DFT results

monoclinic Ni(BF4)F(110) (space group C2/c, monoclinic), F-terminated, with B, F and F beneath by r2SCAN+U → specific surface energy 0.3 J/m^2